Calculated properties

r2SCAN+rVV10 predicts that Ba4SbPO (space group I4mm) has a formation enthalpy of -1.77 eV per atom.